DFT results

formula; space group; system; theory; remark; result
RuCu₃Ni₅ intermetallic; Imm2; -; r²SCAN; -; "density of states within about 0.4 eV of the Fermi level 0.881 states/eV per atom; spin polarisation near the Fermi level -54.16 %; shear modulus (Hill average) 78.37 GPa; Young's modulus (Hill average) 208.0 GPa; largest spin moment on one atom 1.602 μB; energy of mixing from RuNi8 and RuCu8 in the I4/mmm structure 33.30 meV/atom"
Mg₅Zn₂In intermetallic; Fmmm; point defect Sn_In, site fraction 1/4; HSE12; -; density of states within about 0.4 eV of the Fermi level 0.327 states/eV per atom
Ta₃W₃B₄ (tantalum tungsten boride); C2; neutral point defect V_B (site 3 of 3), 30 atoms/cell; SOGGA11; -; density of states within about 0.4 eV of the Fermi level 0.313 states/eV per atom
NbWMo₂Te₈ (niobium tungsten molybdenum telluride); Pm; point defect As_Te (site 7 of 8), site fraction 1/32; rVV10; -; density of states within about 0.4 eV of the Fermi level 0.400 states/eV per atom
Rh₇Al intermetallic; Fm3̄m; neutral point defect V_Rh (next to 2 Al and 10 Rh), 32 atoms/cell; LAK; -; density of states within about 0.4 eV of the Fermi level 0.969 states/eV per atom
CaAu₂In₂ intermetallic; P1̄; -; HSE06; -; density of states within about 0.4 eV of the Fermi level 0.243 states/eV per atom
HfAg3S4; P-43m; neutral Ag-on-Hf antisite, 32-atom cell; vdW-DF2; -; density of states within about 0.4 eV of the Fermi level 0.704 states/eV per atom
Hf2Ti2VN5; R-3m; neutral Hf-on-V antisite, 40-atom cell; rev-vdW-DF2; -; density of states within about 0.4 eV of the Fermi level 0.432 states/eV per atom
Ag₆InGa₈ intermetallic; R3̄; neutral point defect Ag_Ga (9-fold site), 30 atoms/cell; HISS; doubtful; density of states within about 0.4 eV of the Fermi level 0.233 states/eV per atom
yttrium hexaboride; Pm3̄m; -; HSE06; -; density of states within about 0.4 eV of the Fermi level 0.107 states/eV per atom
AlB2-type molybdenum diboride; -; -; r²SCAN; -; density of states within about 0.4 eV of the Fermi level 0.476 states/eV per atom
TiNb2Si2; P4/mbm; In substituting for Si, 1 in 12; HSEsol; -; density of states within about 0.4 eV of the Fermi level 0.227 states/eV per atom